Calculated properties

* WTiC2 (P31m): rev-vdW-DF2 heat of formation -0.03 eV per atom
* ZnInGaTe4 (I-4): PET-OMAD-S (machine-learned potential) heat of formation -0.33 eV per atom
* hexagonal GaMoB4 (P6/mmm): HSE06 (remark: doubtful: it includes the strain energy of another functional's geometry) heat of formation 0.05 eV per atom
* hexagonal AuSrSi (P63/mmc): r²SCAN heat of formation -0.71 eV per atom
* ScAgZn2 (Fm-3m): HSE06 heat of formation -0.27 eV per atom
* Fr2ZnF5 (P4/mmm): PBEsol heat of formation -2.26 eV per atom
* AgTl4AlSe8 (P-42m): HSE06 heat of formation -0.37 eV per atom
* monoclinic Sn2CdPb3S6 (C2/m): r²SCAN (remark: doubtful: it includes the strain energy of another functional's geometry) heat of formation -0.57 eV per atom
* trigonal Hf2ZrSSe5 (P3m1): MS-PBEl (remark: doubtful: it includes the strain energy of another functional's geometry) heat of formation -1.37 eV per atom
* hexagonal ZrHfCN (P-6m2): PBEsol heat of formation -1.31 eV per atom
* monoclinic CdNaRbO2 (C2/m): LDA heat of formation -1.30 eV per atom
* VSn2S6 (R-3): LDA (remark: doubtful: it includes the strain energy of another functional's geometry) heat of formation -0.60 eV per atom
* tetragonal CuAuPt4 (P4/mmm): PET-MAD-S 1.6 (machine-learned potential) heat of formation -0.04 eV per atom
* tetragonal AlCu2BSe4 (I-4): vdW-DF3-opt1 heat of formation -0.36 eV per atom
* tetragonal Al4Ti2Hf (I4/mmm): PBEsol heat of formation -0.39 eV per atom
* orthorhombic AlGa2PAs2 (Imm2): OFR2 (remark: doubtful: it includes the strain energy of another functional's geometry) heat of formation -0.47 eV per atom
* monoclinic SnBa4SiS8 (Pm): MACE-MPA-0 (machine-learned potential) heat of formation -1.52 eV per atom
* monoclinic Sn2WZrSe6S2 (C2/m): r²SCAN heat of formation -0.66 eV per atom
* rhombohedral Sn5InNi6 (R32): MACE-MPA-0 (machine-learned potential) heat of formation -0.21 eV per atom
* Li4SrP2 (R-3m): PBEsol heat of formation -0.85 eV per atom
* CaBePH (P3m1): LDA (remark: doubtful: it includes the strain energy of another functional's geometry) heat of formation -0.88 eV per atom
* Sc2Hf2O7 (C2/m): MACE-MPA-0 (machine-learned potential) heat of formation -3.60 eV per atom
* tetragonal Ir6RuV (P4/mmm): PBEsol heat of formation -0.23 eV per atom
* orthorhombic ZnAg2SiS2Se2 (Fmm2): HSE06 heat of formation -0.52 eV per atom
* orthorhombic TiAg2SeTe2 (Cmc21): BEEF-vdW heat of formation -0.37 eV per atom
* cubic RhZn7 (Fm-3m): HSE06 (remark: doubtful: it includes the strain energy of another functional's geometry) heat of formation -0.20 eV per atom
* CaLuSeS (R3m): HSE06 heat of formation -2.05 eV per atom
* rhombohedral Au3PtCa2 (R-3m): HSE06 heat of formation -0.71 eV per atom
* tetragonal Cu8TiZrSc2 (I4/mmm): PBEsol heat of formation -0.19 eV per atom
* CdZn3O4 (P-4m2): PBEsol heat of formation -1.33 eV per atom
* tetragonal PbHg2GeP4 (I-4): HSE06 heat of formation 0.08 eV per atom
* tetragonal RhVTi2 (P4/mmm): r²SCAN heat of formation -0.48 eV per atom